{"compound": "Ti5ZnSb2", "space_group": "I4/mcm", "system": "(101) surface, 4.6 Å thick layer", "method": "HSE06", "remark": "doubtful: it includes the strain energy of another functional's geometry", "surface energy [J/m2]": 1.52}